DFT results

crystal & case & functional & remark & result \\
\hline
bare Cu(111) & reaction Hf(NO3)4 → HfN4O12* (with its ring open) at a full inhibitor layer of acetylacetone (enol) (bound by Hacac → C5H7O2* + ½ H2; 2.7 per nm²), 1.48 nm² cell, gas at 10 Pa & transition-state theory on rev-vdW-DF2//r2SCAN+rVV10 & not checked against measurements; the inhibitors move aside, over an unknown barrier; with estimated vibrations & log10 of the net rate per site in s⁻¹, ignoring competing reactions (150 °C) 4.1; log10 of the net rate per site in s⁻¹, ignoring competing reactions (250 °C) 4.0; log10 of the net rate per site in s⁻¹, ignoring competing reactions (350 °C) 4.0 \\
amorphous SiO2 with 4.1 OH per nm² & reaction O-H* + Si(nPr)(OMe)3 → O-Si(nPr)(OMe)2* + MeOH (Si(nPr)(OMe)3 = trimethoxy(propyl)silane), 1.45 nm² cell, gas at 10 Pa & transition-state theory on rev-vdW-DF2//r2SCAN+rVV10 & this method missed its lab check on sticking probabilities; one patch of a glass that a learned potential made; the slab has a lower form & log10 of the net rate per site in s⁻¹, ignoring competing reactions (150 °C) -4.3; log10 of the net rate per site in s⁻¹, ignoring competing reactions (250 °C) -4.3; log10 of the net rate per site in s⁻¹, ignoring competing reactions (350 °C) -4.3; log10 of the net rate per site in s⁻¹, ignoring competing reactions (450 °C) -4.3 \\